Simulation summary

When a surface Zn atom (bonded to 3 O, and to F of the adsorbate; 1.0 Å below the adsorbate-free surface's top heavy atom; Zn-O 1.92 to 1.97 Å, Zn-adsorbate F 1.97 Å) beside the adsorbed product of the step WF5* → WF4* + F* (earlier: WF6 dissociates at its bond to F) on clean (10-10) surface of wurtzite ZnO (surface concentration Γ = 0.75 nm⁻²) is calculated with r2SCAN on r2SCAN+rVV10 geometries (remark: the product may have lower forms), the Bader charge on Zn in the ground state is 1.34 e and the atoms-in-molecules (AIM) charge on Zn with the core vacancy present and its charge counted is 1.93 e.